Calculated properties

TiPd4Al5 [#123] by DFT-r2SCAN → atomic volume 14.6 Å^3/atom